First-principles data

When CaAsP in Pm (at 300 K) is calculated with r²SCAN, the lattice thermal conductivity κ$_{L}$ is 4.2 W/mK, the isotope-pure lattice thermal conductivity (LTC) is 4.3 W/mK, the lattice thermal conductivity at a grain size of 100 nm is 2.9 W/mK, the lattice thermal diffusivity is 2.4 mm²/s, the volumetric specific heat at constant volume is 1.76 MJ/(m³ K) and the heat-capacity-weighted mean anharmonic linewidth relative to frequency (%) is 1.7.
We ran r²SCAN on MgZn4S5 in P3m1 (at 600 K) and found that its lattice thermal conductivity κ$_{L}$ is 8.5 W/mK, its isotope-pure lattice thermal conductivity (LTC) is 8.7 W/mK, its lattice thermal conductivity at a grain size of 100 nm is 4.5 W/mK, its lattice thermal diffusivity is 4.3 mm²/s, its volumetric specific heat at constant volume is 1.99 MJ/(m³ K) and its heat-capacity-weighted mean anharmonic linewidth relative to frequency (%) is 3.8.
We ran r2SCAN+U on orthorhombic In1 Mo1 O4 in Cmmm (600 K) and found that its phononic part of the thermal conductivity for heat flow along the crystallographic a axis is 6.6 W/mK, its κ$_{lat}$ (b axis) is 4.3 W/mK and its κ$_{ph}$ ∥ c is 12 W/mK.
When monoclinic Ba2 Hf3 O8 in C2/m (300 K) is calculated with r²SCAN, the phononic part of the thermal conductivity for heat flow along the crystallographic a axis is 4.1 W/mK, the κ$_{lat}$ (b axis) is 5.6 W/mK and the κ$_{ph}$ ∥ c is 6.9 W/mK.
We ran r²SCAN on tetragonal Bi2 Ni4 Sb2 Ti3 in I-42m (300 K) and found that its phononic part of the thermal conductivity for heat flow along the crystallographic a axis is 8.3 W/mK, its κ$_{lat}$ (b axis) is 8.3 W/mK and its κ$_{ph}$ ∥ c is 7.8 W/mK.
When monoclinic Co1 S1 Sn1 in P2$_{1}$/c (300 K) is calculated with r²SCAN, the phononic part of the thermal conductivity for heat flow along the crystallographic a axis is 13 W/mK, the κ$_{lat}$ (b axis) is 12 W/mK and the κ$_{ph}$ ∥ c is 13 W/mK.
When hexagonal LiCdBO$_{3}$ (600 K) is calculated with r²SCAN, the lattice thermal conductivity κ$_{L}$ is 3.3 W/mK, the isotope-pure lattice thermal conductivity (LTC) is 3.3 W/mK, the lattice thermal conductivity at a grain size of 100 nm is 2.7 W/mK, the lattice thermal diffusivity is 0.98 mm²/s, the volumetric specific heat at constant volume is 3.32 MJ/(m³ K) and the heat-capacity-weighted mean anharmonic linewidth relative to frequency (%) is 6.1.
We ran r²SCAN on tetragonal As2 Ca1 Hf1 O8 in I-4m2 (300 K) and found that its phononic part of the thermal conductivity for heat flow along the crystallographic a axis is 6.8 W/mK, its κ$_{lat}$ (b axis) is 6.8 W/mK and its κ$_{ph}$ ∥ c is 8.8 W/mK.
We ran r²SCAN on monoclinic Cr1 Ga2 In1 S6 in C2/c (300 K) and found that its phononic part of the thermal conductivity for heat flow along the crystallographic a axis is 2.0 W/mK, its κ$_{lat}$ (b axis) is 2.0 W/mK and its κ$_{ph}$ ∥ c is 2.5 W/mK.
When orthorhombic Ba1 Fe2 Gd1 O5 in Pmma (300 K) is calculated with r2SCAN+U, the phononic part of the thermal conductivity for heat flow along the crystallographic a axis is 3.3 W/mK, the κ$_{lat}$ (b axis) is 4.4 W/mK and the κ$_{ph}$ ∥ c is 2.9 W/mK.
We ran r2SCAN+rVV10 on orthorhombic P2 Sr2 Zn1 in Cmc2$_{1}$ (300 K) and found that its phononic part of the thermal conductivity for heat flow along the crystallographic a axis is 1.9 W/mK, its κ$_{lat}$ (b axis) is 0.64 W/mK and its κ$_{ph}$ ∥ c is 1.5 W/mK.
When tetragonal ordered Mg$_{0.5}$Zn$_{0.5}$Se in P-4m2 (300 K) is calculated with r2SCAN+rVV10, the phononic part of the thermal conductivity for heat flow along the crystallographic a axis is 16 W/mK, the κ$_{lat}$ (b axis) is 16 W/mK and the κ$_{ph}$ ∥ c is 14 W/mK.